[DFT (PBEsol)] orthorhombic YSc2N3 [No. 71], uniaxial strain ∥ [100]: +1%: maximum distance from Sc to its first-shell neighbors = 2.319 Å, average lateral strain = -0.193 %
[DFT (PBEsol)] monoclinic scandium tantalate [No. 7], pressurized to 6 GPa: maximum distance from Sc to its first-shell neighbors = 2.205 Å, ΔV/V_0 = -3.401 %
[DFT (PBEsol)] orthorhombic Sc3AlN4 [No. 65], under biaxial strain of -1.6% in the (001) plane: maximum distance from Sc to its first-shell neighbors = 2.230 Å, strain perpendicular to the (001) plane = 0.822 %
[DFT (PBEsol)] monoclinic YScSi2O7 [No. 5], uniaxial strain ∥ [100]: +2%: maximum distance from Sc to its first-shell neighbors = 2.135 Å, average lateral strain = -0.695 %